compound, symmetry, functional, remark, formation energy from the elements [eV per atom]
Ag2 Al2 Cu3, C2/m, PET-MAD-S 1.6 (machine-learned potential), -, -0.09
Ga1 Sb3 Ti2, P4̄m2, AM05, doubtful: it includes the strain energy of another functional's geometry, -0.45
Ag1 Au2 Ga1, P4/mmm, LDA, -, -0.12
As2 Ba3 H3 Sb1 Zn3, R3, HSE06, -, -0.81
ScInS3, P21/m, r²SCAN, -, -1.47
Br4 Cs1 Fr3 I4, Amm2, SOGGA, -, -1.23
O4 Rb4 Rh1, C2/m, r²SCAN, -, -1.28
Na1 O1 S1 Y1, R3̄m, r²SCAN, -, -2.58